Simulation summary

With rev-vdW-DF2, we obtain for Hf/N-terminated HfN(100) with adsorbed cyclo-C(CH)CHCHCHCH (remark: this method missed its lab check) a formation energy (against CH4(g) and H2(g)) of 5.82 eV. With optB88-vdW//rev-vdW-DF2, we obtain for SiCl* on Mo3Si(110) (Si-terminated) with 4.4 Cl per nm² pre-adsorbed (1.35 nm² cell) (remark: the same calculation in rev-vdW-DF2 missed its lab check on clean surfaces) a formation energy (against SiH4(g), HCl(g) and H2(g)) of -1.61 eV and a change in adsorption energy from the clean surface (positive if weaker) of -0.19 eV.